Calculated properties

At the DFT (r2SCAN) level, an O atom (neighbours Ga at 1.84 Å (which has 3 O), In at 2.06 Å (6 O), Zn at 2.10 Å (5 O); 3.15 Å from the defect) at an O vacancy (charge +1; the missing O was bonded to 2 In and 2 Ga; nearest metals Ga at 1.9 Å, In at 2.3 Å, Ga at 2.5 Å, In at 2.8 Å and In at 3.6 Å) in a-InGaZnO (In:Ga:Zn = 2:3:1) (remark: a learned potential made the glass; it may ionize in a larger cell; this form is never the stable one in HSE06) shows a s-orbital spin population in the atom's PAW sphere of 0.004 electrons and a spin-up minus spin-down p occupancy of the atom's PAW sphere of 0.050 electrons.
At the LAK on r2SCAN geometries level, an O atom (neighbours Ga at 1.85 Å (which has 3 O), Ga at 1.90 Å (5 O), Zn at 1.98 Å (5 O); 3.13 Å from the defect) at an O vacancy (charge +1; the missing O was bonded to 1 In, 1 Ga and 2 Zn; nearest metals Ga at 1.8 Å, Zn at 2.1 Å, Zn at 2.5 Å, In at 2.6 Å and Ga at 3.5 Å) in amorphous InGaZnO4 (cooled at 3 K/ps) (remark: a learned potential made the glass; it may ionize in a larger cell; this form is never the stable one in HSE06) shows a s-orbital spin population in the atom's PAW sphere of 0.006 electrons and a spin-up minus spin-down p occupancy of the atom's PAW sphere of 0.052 electrons.
According to DFT (r2SCAN), a Zn atom (neighbours O at 1.94, 1.94 and 1.96 Å; nearest metal Zn at 2.94 Å; 2.03 Å from the defect) at an O vacancy (charge +1; the missing O was bonded to 4 Zn; nearest metals Zn at 1.5 Å, Zn at 2.0 Å, Zn at 2.0 Å, Zn at 2.9 Å and Zn at 3.5 Å) in a-Ga-Zn-O (cation ratio Ga:Zn = 1:5) (remark: a learned potential made the glass; this form is never the stable one in HSE06) has a s-orbital spin population in the atom's PAW sphere of 0.020 electrons, a spin-up minus spin-down p occupancy of the atom's PAW sphere of 0.028 electrons and a d contribution to the atomic spin moment inside the PAW sphere of 0.009 electrons.
At the DFT (r2SCAN) level, a Zn atom (neighbours O at 1.90, 1.95, 2.02 and 2.08 Å; nearest metal Zn at 2.99 Å; 4.97 Å from the defect) at an O vacancy (charge +1; the missing O was bonded to 2 Ga and 2 Zn; nearest metals Ga at 1.7 Å, Zn at 2.4 Å, Zn at 2.7 Å, Ga at 2.9 Å and Zn at 3.3 Å) in a-Ga-Zn-O (cation ratio Ga:Zn = 1:2) (remark: a learned potential made the glass; it may ionize in a larger cell; this form is never the stable one in HSE06) shows a s-orbital spin population in the atom's PAW sphere of 0.001 electrons, a spin-up minus spin-down p occupancy of the atom's PAW sphere of 0.001 electrons and a d contribution to the atomic spin moment inside the PAW sphere of 0.001 electrons.
According to LAK on r2SCAN geometries, an O atom (neighbours Ga at 1.84 Å (which has 4 O), Zn at 2.04 Å (5 O), In at 2.15 Å (6 O), In at 2.39 Å (5 O); 2.96 Å from the defect) at an O vacancy (charge +1; the missing O was bonded to 3 In; nearest metals In at 2.0 Å, In at 2.0 Å, In at 2.2 Å, Ga at 3.5 Å and Zn at 3.7 Å) in amorphous In-Ga-Zn oxide (In:Ga:Zn = 3:1:2) (remark: a learned potential made the glass; this form is never the stable one in HSE06) has a s-orbital spin population in the atom's PAW sphere of 0.005 electrons and a spin-up minus spin-down p occupancy of the atom's PAW sphere of 0.043 electrons.
According to LAK on r2SCAN geometries, a Zn atom (neighbours O at 1.92, 1.98, 2.02 and 2.04 Å; nearest metal Ga at 2.89 Å; 4.64 Å from the defect) at an O vacancy holding two H (charge +1; as H2; the missing O was bonded to 3 Ga; nearest metals Ga at 1.9 Å, Ga at 2.4 Å, Ga at 2.8 Å, Ga at 3.0 Å and Ga at 3.2 Å) in a-InGaZnO (In:Ga:Zn = 1:4:1) (remark: a learned potential made the glass; this form is never the stable one in HSE06) has a s-orbital spin population in the atom's PAW sphere of 0.002 electrons, a spin-up minus spin-down p occupancy of the atom's PAW sphere of 0.001 electrons and a d contribution to the atomic spin moment inside the PAW sphere of 0.001 electrons.
According to HSE06 on r2SCAN geometries, an H atom (neighbours Zn at 1.76 Å (which has 4 O), Zn at 1.89 Å (4 O); nearest O at 2.27 and 2.30 Å) with the most spin in its sphere at interstitial H (charge 0; as H on metal; nearest metals Zn at 1.8 Å, Zn at 1.9 Å, Ga at 2.5 Å, Ga at 3.2 Å and Zn at 3.5 Å) in a-Ga-Zn-O (cation ratio Ga:Zn = 1:1) (remark: a learned potential made the glass; the structure isn't a minimum in HSE06; this form is never the stable one in HSE06) has a s-orbital spin population in the atom's PAW sphere of 0.242 electrons.
At the LAK on r2SCAN geometries level, a Zn atom (neighbours O at 1.90, 1.93 and 1.96 Å; nearest metal Zn at 2.97 Å; 1.92 Å from the defect) with the most spin in its sphere at an O vacancy (charge +1; the missing O was bonded to 4 Zn; nearest metals Zn at 1.8 Å, Zn at 1.8 Å, Zn at 1.9 Å, Zn at 2.1 Å and Ga at 3.4 Å) in a-InGaZnO (In:Ga:Zn = 5:1:6) (remark: a learned potential made the glass; it may ionize in a larger cell; this form is never the stable one in HSE06) shows a s-orbital spin population in the atom's PAW sphere of 0.032 electrons, a spin-up minus spin-down p occupancy of the atom's PAW sphere of 0.041 electrons and a d contribution to the atomic spin moment inside the PAW sphere of 0.012 electrons.
According to HSE06 on r2SCAN geometries, an O atom (neighbours Ga at 1.89 Å (which has 4 O), Ga at 1.90 Å (4 O), Ga at 2.10 Å (4 O); 3.03 Å from the defect) at an O vacancy (charge +1; the missing O was bonded to 3 Ga; nearest metals Ga at 1.5 Å, Ga at 1.9 Å, Ga at 2.2 Å, Ga at 3.2 Å and Ga at 3.6 Å) in a-Ga-Zn-O (cation ratio Ga:Zn = 5:1) (remark: a learned potential made the glass; this form is never the stable one in HSE06) has a s-orbital spin population in the atom's PAW sphere of 0.009 electrons and a spin-up minus spin-down p occupancy of the atom's PAW sphere of 0.057 electrons.
At the HSE06 on r2SCAN geometries level, an O atom (neighbours Zn at 1.87 Å (which has 3 O), Zn at 2.01 Å (4 O), In at 2.16 Å (5 O), In at 2.34 Å (6 O); 3.56 Å from the defect) at an O vacancy (charge +1; the missing O was bonded to 2 In, 1 Ga and 1 Zn; nearest metals Ga at 1.8 Å, Zn at 2.0 Å, In at 2.5 Å, In at 3.0 Å and Ga at 3.5 Å) in amorphous In-Ga-Zn oxide (In:Ga:Zn = 5:1:3) (remark: a learned potential made the glass; this form is never the stable one in HSE06) shows a s-orbital spin population in the atom's PAW sphere of 0.003 electrons and a spin-up minus spin-down p occupancy of the atom's PAW sphere of 0.055 electrons.
According to LAK on r2SCAN geometries, an In atom (neighbours O at 2.08, 2.12, 2.12, 2.14 and 2.57 Å; nearest metal Zn at 3.08 Å; 4.21 Å from the defect) at an O vacancy (charge +1; the missing O was bonded to 1 In, 1 Ga and 2 Zn; nearest metals Zn at 1.7 Å, Zn at 2.0 Å, In at 2.3 Å, Ga at 2.9 Å and Ga at 3.7 Å) in a-InGaZnO (In:Ga:Zn = 1:1:2) (remark: a learned potential made the glass; this form is never the stable one in HSE06) has a s-orbital spin population in the atom's PAW sphere of 0.002 electrons, a spin-up minus spin-down p occupancy of the atom's PAW sphere of 0.001 electrons and a d contribution to the atomic spin moment inside the PAW sphere of 0.000 electrons.
According to DFT (r2SCAN), an O atom (neighbours In at 2.05 Å (which has 4 O), In at 2.16 Å (6 O), In at 2.16 Å (5 O); 3.52 Å from the defect) at an O vacancy (charge +1; the missing O was bonded to 4 In; nearest metals In at 1.9 Å, In at 2.2 Å, In at 2.3 Å, In at 2.6 Å and In at 3.6 Å) in amorphous-phase In₂O₃ (remark: a learned potential made the glass; it may ionize in a larger cell; this form is never the stable one in HSE06) has a s-orbital spin population in the atom's PAW sphere of 0.002 electrons and a spin-up minus spin-down p occupancy of the atom's PAW sphere of 0.042 electrons.
According to HSE06 on r2SCAN geometries, an O atom (neighbours Ga at 1.84 Å (which has 4 O), Ga at 1.85 Å (4 O), Ga at 1.96 Å (5 O); H at 2.12 Å; 2.12 Å from the defect) at interstitial H (charge 0; as unbonded H; nearest metals Ga at 2.2 Å, Ga at 2.9 Å, Ga at 3.0 Å, Ga at 3.1 Å and Ga at 3.1 Å) in a-In-Ga-O (cation ratio In:Ga = 1:5) (remark: a learned potential made the glass; this form is never the stable one in HSE06) has a s-orbital spin population in the atom's PAW sphere of 0.006 electrons and a spin-up minus spin-down p occupancy of the atom's PAW sphere of 0.065 electrons.
According to HSE06 on r2SCAN geometries, an O atom (neighbours Zn at 1.95 Å (which has 4 O), Zn at 1.98 Å (4 O), Zn at 2.02 Å (4 O), In at 2.27 Å (4 O); 2.96 Å from the defect) at an O vacancy (charge +1; the missing O was bonded to 2 In and 1 Zn; nearest metals Zn at 1.8 Å, In at 2.2 Å, In at 2.3 Å, Zn at 3.2 Å and Zn at 3.3 Å) in a-In-Zn-O (cation ratio In:Zn = 1:3) (remark: a learned potential made the glass; it may ionize in a larger cell; this form is never the stable one in HSE06) has a s-orbital spin population in the atom's PAW sphere of 0.008 electrons and a spin-up minus spin-down p occupancy of the atom's PAW sphere of 0.061 electrons.
At the DFT (r2SCAN) level, an In atom (neighbours O at 2.09, 2.11, 2.12, 2.13 and 2.21 Å; nearest metal Zn at 2.98 Å; 3.13 Å from the defect) at interstitial H (charge 0; as H on metal; nearest metals Zn at 1.8 Å, Zn at 1.8 Å, Ga at 3.1 Å, In at 3.1 Å and Zn at 3.2 Å) in a-InGaZnO (In:Ga:Zn = 1:1:4) (remark: a learned potential made the glass; the structure isn't a minimum in HSE06; this form is never the stable one in HSE06) shows a s-orbital spin population in the atom's PAW sphere of -0.002 electrons, a spin-up minus spin-down p occupancy of the atom's PAW sphere of -0.002 electrons and a d contribution to the atomic spin moment inside the PAW sphere of 0.000 electrons.
According to LAK on r2SCAN geometries, an In atom (neighbours O at 2.09, 2.09, 2.11, 2.19 and 2.24 Å; nearest metal Zn at 3.09 Å; 2.74 Å from the defect) at interstitial H (charge 0; as unbonded H; nearest metals Zn at 2.3 Å, Ga at 2.5 Å, Zn at 2.7 Å, Ga at 2.7 Å and In at 2.7 Å) in a-InGaZnO (In:Ga:Zn = 1:2:1) (remark: a learned potential made the glass; this form is never the stable one in HSE06) has a s-orbital spin population in the atom's PAW sphere of -0.003 electrons, a spin-up minus spin-down p occupancy of the atom's PAW sphere of -0.003 electrons and a d contribution to the atomic spin moment inside the PAW sphere of 0.000 electrons.
At the LAK on r2SCAN geometries level, an O atom (neighbours Ga at 1.86 Å (which has 5 O), Ga at 1.90 Å (5 O), In at 2.12 Å (4 O); 3.18 Å from the defect) at an O vacancy (charge +1; the missing O was bonded to 1 In and 3 Ga; nearest metals In at 2.0 Å, Ga at 2.1 Å, Ga at 2.2 Å, Ga at 2.4 Å and Ga at 3.1 Å) in amorphous In-Ga oxide (In:Ga = 1:2) (remark: a learned potential made the glass; this form is never the stable one in HSE06) shows a s-orbital spin population in the atom's PAW sphere of 0.010 electrons and a spin-up minus spin-down p occupancy of the atom's PAW sphere of 0.067 electrons.
According to HSE06 on r2SCAN geometries, an O atom (neighbours Zn at 1.82 Å (which has 3 O), Zn at 1.96 Å (4 O), Zn at 1.99 Å (5 O); 2.85 Å from the defect) with the most spin in its sphere at an O vacancy (charge +1; the missing O was bonded to 1 In and 4 Zn; nearest metals Zn at 2.0 Å, Zn at 2.0 Å, Zn at 2.0 Å, In at 2.5 Å and Zn at 2.7 Å) in a-In-Zn-O (cation ratio In:Zn = 1:5) (remark: a learned potential made the glass; it may ionize in a larger cell; this form is never the stable one in HSE06) has a s-orbital spin population in the atom's PAW sphere of 0.006 electrons and a spin-up minus spin-down p occupancy of the atom's PAW sphere of 0.088 electrons.
According to HSE06 on r2SCAN geometries, an O atom (neighbours In at 2.05 Å (which has 3 O), In at 2.08 Å (6 O), In at 2.15 Å (5 O); 4.97 Å from the defect) at an O vacancy holding one H (charge 0; as H on metal; the missing O was bonded to 3 In; nearest metals In at 2.1 Å, In at 2.1 Å, In at 3.1 Å, In at 3.7 Å and Ga at 3.7 Å) in a-InGaZnO (In:Ga:Zn = 10:1:1) (remark: a learned potential made the glass; it may ionize in a larger cell; this form is never the stable one in HSE06) has a s-orbital spin population in the atom's PAW sphere of 0.008 electrons and a spin-up minus spin-down p occupancy of the atom's PAW sphere of 0.037 electrons.
At the HSE06 on r2SCAN geometries level, a Zn atom (neighbours O at 2.03, 2.03, 2.04 and 2.09 Å; nearest metal Zn at 3.14 Å; 4.59 Å from the defect) at an O vacancy (charge +1; the missing O was bonded to 2 In and 1 Ga; nearest metals Ga at 1.8 Å, In at 2.0 Å, In at 2.9 Å, In at 3.3 Å and Zn at 3.3 Å) in a-InGaZnO (In:Ga:Zn = 3:1:1) (remark: a learned potential made the glass; this form is never the stable one in HSE06) shows a s-orbital spin population in the atom's PAW sphere of 0.009 electrons, a spin-up minus spin-down p occupancy of the atom's PAW sphere of 0.006 electrons and a d contribution to the atomic spin moment inside the PAW sphere of 0.002 electrons.
At the DFT (r2SCAN) level, an In atom (neighbours O at 2.10, 2.16, 2.17, 2.19 and 2.22 Å; nearest metal Zn at 2.94 Å; 4.79 Å from the defect) at an O vacancy (charge +1; the missing O was bonded to 3 In and 1 Ga; nearest metals In at 1.6 Å, Ga at 2.0 Å, In at 2.5 Å, In at 2.7 Å and Zn at 3.3 Å) in a-InGaZnO (In:Ga:Zn = 3:2:1) (remark: a learned potential made the glass; it may ionize in a larger cell; this form is never the stable one in HSE06) shows a s-orbital spin population in the atom's PAW sphere of 0.009 electrons, a spin-up minus spin-down p occupancy of the atom's PAW sphere of 0.001 electrons and a d contribution to the atomic spin moment inside the PAW sphere of 0.000 electrons.
At the LAK on r2SCAN geometries level, an H atom (neighbours Zn at 1.71 Å (which has 4 O), Zn at 1.72 Å (4 O); nearest O at 2.43 and 2.46 Å) with the most spin in its sphere at interstitial H (charge 0; as H on metal; nearest metals Zn at 1.7 Å, Zn at 1.7 Å, Ga at 2.5 Å, Zn at 2.9 Å and In at 3.4 Å) in a-InGaZnO (In:Ga:Zn = 1:3:6) (remark: a learned potential made the glass; the structure isn't a minimum in HSE06; this form is never the stable one in HSE06) shows a s-orbital spin population in the atom's PAW sphere of 0.186 electrons.
At the HSE06 on r2SCAN geometries level, an H atom (neighbours Zn at 1.86 Å (which has 3 O), In at 1.93 Å (5 O), In at 2.23 Å (5 O); nearest O at 2.35 and 2.56 Å) at an O vacancy holding one H (charge 0; as H on metal; the missing O was bonded to 2 In and 2 Zn; nearest metals Zn at 1.9 Å, In at 2.1 Å, In at 2.3 Å, Zn at 2.4 Å and Ga at 2.7 Å) in a-InGaZnO (In:Ga:Zn = 2:1:2) (remark: a learned potential made the glass; it may ionize in a larger cell; this form is never the stable one in HSE06) shows a s-orbital spin population in the atom's PAW sphere of 0.000 electrons.
According to LAK on r2SCAN geometries, an H atom (neighbours Ga at 1.71 Å (which has 4 O), Ga at 1.92 Å (3 O), Ga at 2.02 Å (5 O); nearest O at 2.31 and 2.40 Å) at an O vacancy holding one H (charge 0; as H on metal; the missing O was bonded to 4 Ga; nearest metals Ga at 1.6 Å, Ga at 2.0 Å, Ga at 2.2 Å, Ga at 2.2 Å and Ga at 3.3 Å) in amorphous-phase Ga₂O₃ (remark: a learned potential made the glass; it may ionize in a larger cell; this form is never the stable one in HSE06) has a s-orbital spin population in the atom's PAW sphere of 0.018 electrons.